DFT results

ZnNi$_{4}$Sb$_{2}$ in P4$_{2}$/mnm, tetragonal / a learned potential, on a structure that the potential relaxed and DFT didn't / V$_{MLIP}$ (MLIP-relaxed geometry, not DFT-relaxed) 15.00 Å³ per atom / E$_{f}$ (MLIP energy and geometry, not DFT-relaxed) -0.181 eV/atom / ΔE$_{MLIP}$ vs. competing phases (MLIP-relaxed, not DFT-relaxed) 115 meV per atom
GaIrBa$_{2}$ in P2$_{1}$/m, monoclinic / a learned potential, on a structure that the potential relaxed and DFT didn't / V$_{MLIP}$ (MLIP-relaxed geometry, not DFT-relaxed) 31.18 Å³ per atom / E$_{f}$ (MLIP energy and geometry, not DFT-relaxed) -0.319 eV/atom / ΔE$_{MLIP}$ vs. competing phases (MLIP-relaxed, not DFT-relaxed) 60 meV per atom
Cu$_{2}$KP in I4$_{1}$/amd, tetragonal / a learned potential, on a structure that the potential relaxed and DFT didn't / V$_{MLIP}$ (MLIP-relaxed geometry, not DFT-relaxed) 23.91 Å³ per atom / E$_{f}$ (MLIP energy and geometry, not DFT-relaxed) -0.185 eV/atom / ΔE$_{MLIP}$ vs. competing phases (MLIP-relaxed, not DFT-relaxed) 101 meV per atom